DFT results

Crystal & Space group & System & Functional & Remark & Result \\
\hline
A-type La$_{2}$O$_{3}$ & - & nitrogen substituting for oxygen, net spin 1 μB at charge +6 and 0 μB at charge +5, in a metastable form at charge +5 & r2SCAN & it has rearranged away from the named sites; one charge is never the lowest (negative U); an unsure charge correction; one charge would lose its carrier to a band; one vibration describes it poorly; from an extrapolated curve; such values missed their lab check & Huang Rhys factor (charge +6, from the geometry of charge +5) 40 \\
single Co adatom on the Cu(100) surface alloy with 25 at.% Pb in the outermost layer & - & - & transition-state theory on PBEsol with r2SCAN+rVV10's prefactor & not checked against measurements; the adatom is metastable, as it's lower once it enters or rearranges the surface; the added element's arrangement is assumed; the prefactor is assumed, and may be tenfold off & rate per path of exchange with a surface atom (25 °C) 1.2e+08 s⁻¹; rate per path of exchange with a surface atom (100 °C) 9.8e+08 s⁻¹; rate per path of exchange with a surface atom (250 °C) 1e+10 s⁻¹; rate per path of exchange with a surface atom (400 °C) 3.9e+10 s⁻¹ \\
Ta$_{2}$AlC (tantalum aluminum carbide) & P6$_{3}$/mmc & one Cl atom captured by the Al monovacancy & RPBE on rescaled r2SCAN geometries & not checked against measurements & log10 of the vacancies per host atom needed to trap half of the Cl (100 °C) -34.1; log10 of the vacancies per host atom needed to trap half of the Cl (400 °C) -19.2; log10 of the vacancies per host atom needed to trap half of the Cl (800 °C) -12.4 \\
the gas-phase protolysis RuCl2(CO)3 + HCOOH → Ru(HCOO)Cl(CO)3 + HCl & - & - & transition-state theory with Eckart tunneling on r2SCAN-D4//ωB97X-D3(BJ) & the same calculation in ωB97M-V missed its lab check on rates; overstated, as the saddle lies below the reactants & log10 of the rate constant in cm³ molecule⁻¹ s⁻¹ (100 °C, high-pressure limit) -10.3; log10 of the rate constant in cm³ molecule⁻¹ s⁻¹ (200 °C, high-pressure limit) -11.2; log10 of the rate constant in cm³ molecule⁻¹ s⁻¹ (300 °C, high-pressure limit) -11.9; log10 of the rate constant in cm³ molecule⁻¹ s⁻¹ (400 °C, high-pressure limit) -12.3 \\
AlH(CH$_{3}$)$_{2}$ adsorbate on the CoAl(110) slab with mixed Al–Co termination and a pre-existing Al adlayer of 14.3 atoms/nm² & - & 0.91 nm² cell & r2SCAN+rVV10//rev-vdW-DF2 & the same calculation in rev-vdW-DF2 missed its lab check on clean surfaces; it may split as it lands; an adsorbed state may be short-lived; the slab's lower magnetic state isn't used & change in adsorption energy from the clean surface (positive if weaker) 0.92 eV \\
Si dangling bond (backed by two Si and one Ge) with added SH near the interface of SiO2 on Si0.5Ge0.5(001) strained to Si & - & 0.8 Å into the Si0.5Ge0.5 from interface 2 & HISS & one site in one model; the site was built around H, so may be tight; a lower structure may be missing; its depth differs with its charge; not checked against measurements & passivation reaction energy (negative if exothermic) exchanging atoms with orthorhombic S8 and H2 molecules (Fermi level at mid-gap of Si0.5Ge0.5) -1.18 eV; passivation reaction energy (negative if exothermic) from H2S, releasing 1/2 H2 (Fermi level at mid-gap of Si0.5Ge0.5) -0.68 eV \\
vacant Al site near the boundary between Al$_{2}$O$_{3}$ and Al$_{0.25}$Ga$_{0.75}$N(0001) & - & 3.4 Å into the Al0.25Ga0.75N from interface 1, the Ga face, (0001), of Al0.25Ga0.75N against Al2O3, at a site bonded to 4 N & HSE06 & one site in one model; the defect moves or rebonds away from this site; this method missed its lab check; includes rebonding & vertical level above valence band of Al0.25Ga0.75N (charge +4 to +3) 1.30 eV; relaxation energy after the vertical transition (charge +4 to +3) 1.01 eV; vertical level above valence band of Al0.25Ga0.75N (charge +3 to +4) -0.73 eV; relaxation energy after the vertical transition (charge +3 to +4) 1.01 eV; mass-weighted displacement ΔQ between the charge states (+4/+3) 9.5 amu^½ Å \\
second intermediate in the aqueous cleavage of the Si-B bond of SiF3-BH3⁻ (a cluster model of boron-doped silicon) by HF & - & 3 further explicit waters, etchant at 1 mol/L, associative path; at this point: adduct & B3LYP-D4/C-PCM & - & Si-B distance (bond to the leaving group) 2.149 Å \\
flat-layered hexagonal phase of BeO, with out-of-plane buckling not allowed & - & stress-free & PBEsol & - & lattice constant a 2.697 Å; lattice constant c 5.057 Å \\
InAlP2 (P-4m2) with S on 6.25% of the P sites (1.4×10²¹ cm⁻³) & - & ordered alloy, periodic array of neutral dopants, at the undoped r2SCAN lattice, no spin-orbit coupling & HSE06 on r2SCAN geometries & not checked against measurements & shift on doping of the lowest level into which the conduction band edge splits -0.291 eV; spectral weight of the lowest level into which the conduction band edge splits 37 %; shift on doping of the second-lowest level into which the conduction band edge splits 0.014 eV; spectral weight of the second-lowest level into which the conduction band edge splits 59 % \\
the reaction Rh(acac)(CO)2* → Rh(CH3C(O)CHC(CH2)O)(CO)2* + H* on Rh(111) precovered with 15.9 Zn per nm² & - & 1.57 nm² cell, acac: acetylacetonate & RPBE//rev-vdW-DF2 & it binds differently on the clean surface & energy of the transition state less that on the clean surface, both relative to the gas 2.75 eV \\
polar Pca2₁ HfO$_{2}$ with cation-site Y and anion-site H fractions of 6.25% and 3.12% respectively & - & stress-free, one quasi-random Hf30Y2O62H2 cell, uniform polarization reversal through the tetragonal structure & r2SCAN+rVV10 & this method missed its lab check; real films switch at far lower fields & intrinsic coercive field from the path's steepest slope (forward) 16.3 MV/cm; intrinsic coercive field from the path's steepest slope (backward) 15.1 MV/cm \\